First-principles data

compound; space group; case; functional; remark; result
Ba3PbSbSe2Br; Immm; -; PET-OMAD-S (machine-learned potential); -; enthalpy of formation -1.42 eV atom⁻¹
Mg3PBr3; Pm; -; PBEsol+D3(BJ); -; "⟨ε∞⟩ 3.827; direction-averaged n(0) 1.956"
BaIr2Sn2; I4/mmm; -; PBEsol; -; bulk modulus 83 GPa
Rh2AuGe; P4/mmm; -; HSE06; without LO-TO splitting; highest optical phonon frequency at Γ 246 1/cm
SrGa2; P6/mmm; -; optB88-vdW; -; atomic volume 25.8 Å^3/atom
Ti3Pd; I4/mmm; -; PBEsol; doubtful: the average over energy may be far from the value at the Fermi level itself, and can even change the other way; DOS within ~0.2 eV of EF 1.562 states/eV per atom
Pb4Ge3Sn; R3m; -; HSE12; -; atomic volume 33.0 Å^3/atom
CsNbCl6; R-3m; -; r2SCAN+D3(BJ); -; atomic volume 31.3 Å^3/atom
HfSc3Ga4Sb4; I4mm; -; HISS; -; atomic volume 21.9 Å^3/atom
BaCd2; Fd-3m; -; LAK; -; theoretical bandgap 0.00 eV
Rb2Li2ThO4; C2/m; +1.5% biaxial strain in the (010) plane; HSE06; -; theoretical direct band gap 4.991 eV
Ti3NbPdPt; I4/mmm; -; optB88-vdW; doubtful: it includes the strain energy of another functional's geometry; mixing enthalpy with respect to P4/mmm Ti3NbPd2 and P4/mmm Ti3NbPt2 -15.24 meV/atom
Cs2KZrOH5; I4mm; +1% strain along [100], no Poisson relaxation; MACE-MPA-0 (machine-learned potential); -; "energy difference ΔE with respect to the unstrained lattice 0.215 meV/atom; tension-positive uniaxial stress 0.322 GPa"
Y4ZnGe3; P4/mmm; -; PET-OMat-S (machine-learned potential); -; enthalpy of formation -0.60 eV atom⁻¹
W2MoGeC4; P3m1; -; HSE06; -; min. optical phonon freq. at Γ (imag. as negative) 48.98 1/cm
Sc2In2AlN5; R3m; -; PBEsol; -; "hole effective mass mh* harmonically averaged over directions 0.553 mₑ; Voigt–Reuss–Hill shear modulus 117.3 GPa; E_Hill 295.7 GPa; elastic constant C11 389.9 GPa; elastic constant C12 130.3 GPa"